We ran r2SCAN+U on CaV4O9 (space group No. 85) and found that its B/G ratio is 1.40, its longitudinal sound velocity vL is 5.85 km/s, its transverse acoustic velocity is 3.54 km/s, its average sound velocity is 3.91 km/s, its Debye temperature (ΘD) is 504 K and its glass limit of κ_lat is 1.3 W/m-K.